According to MACE-MPA-0 (machine-learned potential), wurtzite gallium antimonide has a Voigt–Reuss–Hill shear modulus of 26.51 GPa, an aggregate Young's modulus Y (VRH) of 67.51 GPa, an elastic stiffness constant C11 of 86.04 GPa, an elastic stiffness constant C12 of 35.66 GPa, an elastic stiffness constant C13 of 24.98 GPa and an elastic stiffness constant C33 of 103.7 GPa. Measurements on GaSb (F-43m) find a shear modulus of 34 GPa (polycrystal, 298 K). Measurements on GaSb (sphalerite, F-43m) find a Young's modulus of 76 GPa. At the PBEsol level, an isolated sheet of tin copper oxide SnCuO2 (remark: without LO-TO splitting) shows a highest phonon wavenumber at q = 0 (without LO–TO splitting) of 573 cm-1. According to GLLB-SC, ordered AlP0.875As0.125 in Cm (-1% (010) biaxial strain) (remark: doubtful) has an electron effective mass of 0.24 m₀. At the SCAN level, ScTe in P63/mmc (+3% uniaxial strain along [0001]) (remark: doubtful: the average over energy may be far from the value at the Fermi level itself, and can even change the other way) shows a mean density of states in a window of roughly ±0.2 eV centred on E_F of 0.626 states/eV per atom. According to PBE, 2H-silicon carbide (wurtzite input cell) has a total energy with respect to the P3m1 structure of 3.17 meV/atom. At the GFN1-xTB (tight binding) level, Si5GeN8 in Cc (+2% biaxial strain in the (001) plane) (remark: doubtful) shows a harmonic average of the effective mass of holes over crystal directions of 2.464 m₀. According to optB86b-vdW, aluminum niobate in P-4m2 (external pressure of 10 GPa) (remark: doubtful) has an electron effective mass of 0.73 m₀. At the PBEsol level, SnGe6Si3 in Cm shows a ΔH_f of 0.04 eV atom⁻¹.